| compound | space group | system | functional | remark | result | observed |
|---|---|---|---|---|---|---|
| LiBO2 | Pca21 | - | DFT-r2SCAN | - | D_calc 2.89 g/cc; ΔE vs. competing phases -25 meV per atom; crystal binding energy relative to isolated atoms 5.92 eV atom⁻¹ | LiBO2 (phase not stated): density 2.18 g/cm³ (298 K, monoclinic) |
| cubic Li₂MgSb | F4̄3m, no. 216 | - | DFT-r2SCAN | the magnetic order is undecided | magnetic moment per atom 0.2 μB per atom | - |
| orthorhombic ScWTcOs | Pmma, no. 51 | - | DFT-r2SCAN | - | 300 K resistivity of 8-nm-wide square nanowires calculated with the r²SCAN functional 24.6 μΩ·cm | - |
| Lu2CuS4 | Fd-3m | - | DFT-r2SCAN | - | D_calc 5.91 g/cc; ΔE vs. competing phases 101 meV per atom; crystal binding energy relative to isolated atoms 5.13 eV atom⁻¹; density of states at the Fermi level 0.49 per eV per atom | - |
| TaOCl2 | C2/m | - | HSE06+D3, of the electrons alone, at long wavelengths | - | real part of the refractive index 2.144; birefringence magnitude 0.513 | - |
| Li3PdAg2 | P-3m1 | - | a learned potential, quasi-harmonic to first order, on a structure that the potential relaxed and DFT didn't | - | MLIP-predicted CLTE at room temperature, averaged over the three axes 30.9 ×10⁻⁶ K⁻¹; MLIP-predicted mode-averaged Gruneisen parameter at room temperature 1.98; thermal pressure coefficient at room temperature from a machine-learning potential 5.03 MPa/K; a-axis CTE at room temperature (MLIP) 30.6 ×10⁻⁶ K⁻¹; linear thermal expansivity parallel to b at room temperature (machine-learned force field) 30.6 ×10⁻⁶ K⁻¹; axial thermal expansivity (1/c)(dc/dT) at room temperature from an ML potential 31.5 ×10⁻⁶ K⁻¹ | - |
| rhombohedral Na₄Te₃ | R3̄m, no. 166 | - | r2SCAN+rVV10 | - | D_calc 3.51 g/cc; ΔE vs. competing phases 31 meV per atom; crystal binding energy relative to isolated atoms 2.65 eV atom⁻¹ | - |
| rhombohedral ThUO₂N₂ | R3̄m, no. 166 | temperature: 300 | Boltzmann equation in PET-OMat, on a structure that the potential relaxed and DFT didn't | - | ratio of coherences' conductivity κC to total lattice thermal conductivity at room temperature (Boltzmann equation, machine-learned force field) 11 %; relative contribution of four-phonon processes to the scattering of heat-carrying modes at room temperature, from the Boltzmann transport equation with a machine-learned potential 12 %; MLIP-BTE mean free path Λ50 at 50% thermal conductivity accumulation at room temperature 10.4 nm | - |